Simulation summary

Crystal	Symmetry	Case	Functional	Remark	Result
O vacancy near the interface of La-doped HfO2/SiO2 on Si(001)	-	0.2 Å into the amorphous HfO2 from interface 2, the first interface of SiO2 with HfO2, total charge +1, reaction: H in the O vacancy → the vacancy + H on a nearby anion	DFT-r2SCAN	one path at one site in one model; only H's modes are counted; not checked against measurements	ZPE correction to the forward barrier (H) -0.092 eV; zero-point correction to the forward migration or reaction barrier for ²H -0.065 eV; zero-point correction to the reverse barrier with hydrogen -0.140 eV; zero-point contribution to the barrier of the back reaction with deuterium -0.099 eV; zero-point energy contribution to ΔE of reaction, with hydrogen 0.049 eV; zero-point vibrational energy (ZPVE) correction to the energy of reaction, deuterium case 0.034 eV
BN	F-43m	F on N's site, charge +2, no free-carrier scattering, 1e20 defects/cm³	r²SCAN + T-matrix and Boltzmann transport	this method missed its lab check on dopants that give free carriers; the defect's scattering is probably a little low	lattice thermal conductivity at 300 K with a boundary scattering length of 20 nm 57.2 W m⁻¹ K⁻¹; lattice thermal conductivity at 300 K with a boundary scattering length of 100 nm 145 W m⁻¹ K⁻¹; lattice thermal conductivity at 300 K with a boundary scattering length of 1000 nm 272 W m⁻¹ K⁻¹
gas-phase dissociative electron attachment e⁻ + Ta(NEt)H3 → Ta(NEt)H2⁻ + H	-	-	ωB97M-V//ωB97X-D3(BJ)	not checked against measurements; a ground state's spin is unsure	thermodynamic threshold energy at 0 K 2.60 eV
pristine Mo(110)	-	reaction MoOF4 → MoOF3* + F* at a full inhibitor layer of aniline (bound by aniline → C6H6N* + ½ H2; 2.6 per nm²), less one molecule per cell,, lateral cell area: 1.54 nm²	optB88-vdW//r²SCAN+rVV10	not checked against measurements; from a constrained structure, not a true saddle	ΔE‡ relative to the separated reactants -4.57 eV
TaN(001)/a-HfO₂/TaN(001) MIM structure with 4.8 added oxygen atoms per nm²	-	O atom (bonded to 2 Hf at 2.01 to 2.10 Å and 1 Ta at 2.38 Å; 1.8 Å from the defect's centre; 2.2 Å into the amorphous HfO2 from the electrode's outer plane) at an O vacancy (3.8 Å into the amorphous HfO2 from the electrode's outer plane) in a stack	DFT-r2SCAN	one small model of the interface; the stack has a lower, rebuilt form	Bader atomic charge Q_B(O) in the electronic ground state -1.36 e; electron accumulation on the atom upon its core ionization, counted over bands within approx. 1 eV of the Fermi level 0.00
a-SiCN:H with 39 at.% H (modeled as Si₃₆N₂₂C₂₈H₅₄)	-	reaction Si-CH3 + H2O → Si-OH + CH4 of one molecule with one Si-CH3 bond, a single 1.85 Å bond, picked for its low product energy, between the attacked Si (bound to 2 N, 2 C) and the leaving C (bound to 3 H, 1 Si, angles to the bond 108°, 110°, 114°)	rev-vdW-DF2 on r²SCAN+rVV10 geometries	barely checked against measurements; the glass is a bond-switching model; probably about 0.2 eV too low, to judge by coupled cluster on molecules	transition-state energy relative to the gas-phase molecule and pristine glass 2.54 eV; energy barrier relative to the most stable pre-reaction complex at the bond 2.91 eV
a-InGaZnO (In:Ga:Zn = 2:1:2)	-	Zn atom (bonded to 4 O; 2.13 Å from the defect) at an O vacancy (charge +2; the missing O was bonded to 3 In and 1 Zn; nearest metals In at 2.1 Å, Zn at 2.1 Å, In at 2.3 Å, In at 2.7 Å and In at 3.3 Å)	LAK on r²SCAN geometries	such values missed their lab check; a learned potential made the glass	C_Q (e²qQ/h) of ⁶⁷Zn -19.1 MHz
the gas-phase dissociation AlHCl2⁻ → AlCl2 + H⁻	-	-	ωB97M-V//ωB97X-D3(BJ)	not checked against measurements	dissociation energy at 0 K 3.68 eV
Ti2AlN	P63/mmc	r2SCAN structure	PBEsol + Boltzmann transport with a constant relaxation time	the same calculation in r2SCAN missed its lab check on Hall coefficients for a constant mean free path	ordinary R_H (B ∥ a, B → 0, 295 K) -3.20 ×10⁻¹⁰ m³/C; initial slope dρ_H/dB of the ordinary Hall resistivity at 295 K for B ∥ c (negative if electron-like) -3.23 ×10⁻¹⁰ m³/C; direction-averaged ordinary low-field Hall coefficient R_H at 295 K (negative for electrons) -3.21 ×10⁻¹⁰ m³/C
H₂ on an initially clean (110) surface of NiAl	-	associative (non-dissociative) adsorption at 1.08 nm⁻²	r²SCAN+rVV10	-	q_ads (Bader, net) -0.06 e; adsorption-induced work function change -0.26 eV
single Cu adatom on bare rutile TiO2(110)	-	-	r²SCAN+rVV10	may depend on the cell and k-mesh; depends on the slab's thickness	adatom–O bond length (shortest) at the most stable site 1.84 Å; adatom height at the lowest-energy site, relative to the outermost atom of the clean surface 1.10 Å; Bader charge in the most favourable adsorption site 0.78 e; adatom spin moment magnitude (Hirshfeld) at the preferred adsorption site 0.00 μB
formation of cyclo[C(CH₂CH₃)CH₂CH₂CHCHCH]* and H* from cyclo[C(CH₂CH₃)CH₂CH₂CH₂CHCH]* on the Ru(0001) facet	-	-	optB88-vdW//rev-vdW-DF2	the same calculation in rev-vdW-DF2 missed its lab check	activation energy (E_a) relative to the adsorbed reactant state 0.63 eV
amorphous In-Zn oxide (In:Zn = 1:5)	-	Zn atom (bonded to 4 O; 3.62 Å from the defect) at an O vacancy holding one H (charge +1; as H on metal; the missing O was bonded to 1 In and 4 Zn; nearest metals Zn at 1.8 Å, Zn at 2.2 Å, In at 2.2 Å, Zn at 2.6 Å and Zn at 2.7 Å)	LAK on r²SCAN geometries	such values missed their lab check; a learned potential made the glass	C_Q (e²qQ/h) of ⁶⁷Zn -23.0 MHz
H–Ge(100)(2×1) with one Ge–H bond per dimer atom	-	band of the bend of GeH bonded to three Ge (8 modes per cell) at the reacting site after the step Ge-H* + Hf(NEtMe)4 → Ge-Hf(NEtMe)3* + HNEtMe, lateral cell size 1.3 nm²	r²SCAN+rVV10	the product may have lower forms	harmonic wavenumber of the lowest mode in the band 540 cm⁻¹; harmonic vibrational frequency of the band's highest mode 583 cm⁻¹
P42/nmc tetragonal ZrO₂, Gd on 6.25% of cation sites, compensating O vacancies on 1.56% of O sites	-	in-plane cell vectors of the polar phase's (111) plane scaled by +1% biaxial strain, own orientation of lowest energy, one special quasi-random Zr₃₀Gd₂O₆₃ cell	r²SCAN+rVV10	this method missed its lab check	total energy difference with respect to the Pca2_1 ferroelectric film -2.6 meV per formula unit
clean Ge(001)-2×1	-	reaction GeH4(g) → GeH3* + H* (dissociative adsorption; GeH3 goes to the Sn atom and H to the Ge atom) at neighbouring atoms of two dimers in one row (bare Ge and bare Sn), 2.56 nm² cell	transition-state theory on RPBE//r²SCAN+rVV10	r2SCAN+rVV10 missed its lab check on barriers	base-10 logarithm of the per-site rate (s⁻¹, per free site) of barrier crossing from the gas at 1 Torr and 300 °C -4.2; base-10 logarithm of the per-site rate (s⁻¹, per free site) of barrier crossing from the gas at 1 Torr and 400 °C -3.2; base-10 logarithm of the per-site rate (s⁻¹, per free site) of barrier crossing from the gas at 1 Torr and 500 °C -2.4